{"compound": "P42/nmc-phase ZrO2 with 6.25% Si on the cation sublattice, dopants filling neighbouring cation planes one by one, the planes normal to the c axis of the polar phase", "system": "fully relaxed Zr30Si2O64 supercell", "method": "HSE06 on r2SCAN+rVV10 geometries", "remark": "the same calculation in r2SCAN+rVV10 missed its lab check", "energy relative to the polar orthorhombic Pca2_1 phase [meV per formula unit]": -54.6}
{"compound": "substitutional O on the S site in freestanding 1T-ZrS2 monolayer", "method": "dielectric-dependent range-separated hybrid r2SCAN", "remark": "the defect holds the carrier little better than the perfect sheet does; such values missed their lab check", "(2+/0) defect level above the top of the valence band [eV]": 0.16, "(2+/0) defect level below the bottom of the conduction band [eV]": 2.70, "charge-state transition energy E(+2/0) on the absolute vacuum scale [eV]": -7.35}